DFT results

| Compound | Symmetry | Method | Result |
|---|---|---|---|
| KPbVO5 | C2/c | r2SCAN shifted to the HSE06 gap | direct absorption edge (α = 1 μm⁻¹) 2.90 eV; computed absorption onset energy minus bandgap 0.23 eV; direct absorption edge (α = 10 μm⁻¹) 3.77 eV; direct optical absorption coefficient α at λ = 589 nm 0.00 per μm; ideal solar conversion efficiency of a 0.5 micron thick PV cell without phonon-assisted absorption 5.0 % |
| Ni4Rh4Zn | I4/mmm | r2SCAN meta-GGA | ratio of absorption cross-section to particle volume for a small sphere suspended in water at wavelengths of 400 to 700 nm 12 μm²/μm³; ratio of absorption cross-section to particle volume for a small sphere suspended in water at wavelengths of 700 to 1350 nm 2.7 μm²/μm³ |
| orthorhombic AuLa2Se | Cmcm | r2SCAN+rVV10 | principal component of the electric field gradient at the selenium site 1.33 ×10²¹ V/m²; selenium electric field gradient (EFG) asymmetry parameter 0.21 |
| cubic CaO12Pd3Ti4 | Im-3 | GW (G0W0@r2SCAN) | computed E_gap 1.83 eV |
| tetragonal GeNi5Te2 | I4/mmm | r2SCAN+rVV10 | density of electronic states at εF 0.49 per eV per atom |
| Mg5RhCu | Cmcm | r2SCAN meta-GGA | R(450 nm) 64 %; R(550 nm) 59 %; R(633 nm) 65 %; R(650 nm) 66 % |
| Mg2BN2Br | C2/c | r2SCAN meta-GGA | electron effective mass 0.36 m_0 |
| C30H22N8O2 | P-1 | r2SCAN+rVV10 | elastic stiffness C11 20.5 GPa; elastic stiffness C12 11.1 GPa; elastic stiffness C13 11.0 GPa; elastic stiffness C22 18.8 GPa; elastic stiffness C23 13.1 GPa; elastic stiffness C33 32.3 GPa |
| MnScO3 | P63cm | r2SCAN+U | effective mass of holes in the a–b plane 3.8 m_0; mh* (∥ c) 24 m_0 |
| tetragonal Br4Cs2I2Te | I4/mmm | r2SCAN+rVV10 | electron effective mass 0.37 m_0 |
| monoclinic MgPd3Sb | P2/m | r2SCAN meta-GGA | mean atomic volume 18.2 Å^3/atom |
| tetragonal ordered Hg0.75Cd0.25S | I-42m | r2SCAN+rVV10 | electron effective mass 0.04 m_0 |